First-principles data

* Ir2B3 (P63/mmc), (10-10)-oriented surface, 10.7 Å slab: HSE06 density of states N(E) averaged over approximately E_F ± 0.2 eV 0.177 states/eV per atom